First-principles data

With r²SCAN, we obtain for Fe2Ir3 (R-3m) a mean atomic volume of 13.5 Å3/atom. Calculations on CrSnO2 (R-3m) with r²SCAN yield a mean atomic volume of 13.2 Å3/atom. Calculations on Pb3Bi2Te2S4 (R-3m) with r2SCAN+rVV10 yield a mean atomic volume of 28.8 Å3/atom. With r²SCAN, we obtain for Li2AgIn2 (R-3m, No. 166) a mean atomic volume of 18.7 Å3/atom.